Q: What does TPSS give for Mg3BN3 (P4/mmm)?
A: The theoretical smallest direct gap is 0.553 eV.

Q: What does HSE03+SOC give for orthorhombic CsO4I?
A: The theoretical smallest direct gap is 4.557 eV.

Task: estimate the rev-vdW-DF2 result for the (11-20) surface of CaMg5As4 (P-3m1) (8.6 Å film).
Answer: theoretical smallest direct gap 0.821 eV

Task: estimate the HSE06 result for the (11-20) face of trigonal CdZn2STe2 (P3m1) (6.4 Å film).
Answer: theoretical smallest direct gap 2.559 eV

Task: estimate the r2SCAN result for the (001) face of orthorhombic BiGaO3 (Pcca) (9.9 Å film).
Answer: theoretical smallest direct gap 2.195 eV

Q: What does HISS give for the (100) face of tetragonal Li2ZnSiS4 (I-4) (5.5 Å film)?
A: The theoretical smallest direct gap is 4.431 eV.

Task: estimate the HISS result for the (001) surface of LiPoO2Br (P21/m) (21.5 Å film).
Answer: theoretical smallest direct gap 3.217 eV

Q: What does HSE06 give for the (010) face of monoclinic MgSnZn2O4 (Cm) (5.0 Å film)?
A: The theoretical smallest direct gap is 3.037 eV.

Q: What does HSE06 give for the (100) face of tetragonal HgTlCl (P4/nmm) (4.4 Å film)?
A: The theoretical smallest direct gap is 3.399 eV.

Task: estimate the HSE06+D3 result for a nanosheet of rhombohedral NbPo2H (R3m) (2 layers).
Answer: theoretical smallest direct gap 1.871 eV

Q: What does PBEsol give for the (100) face of orthorhombic Cd3Hg2S4Te (Imm2) (8.5 Å film)?
A: The theoretical smallest direct gap is 0.793 eV.

Q: What does HSE06 give for tetragonal RbKSc2As2O (I4mm)?
A: The theoretical smallest direct gap is 0.858 eV.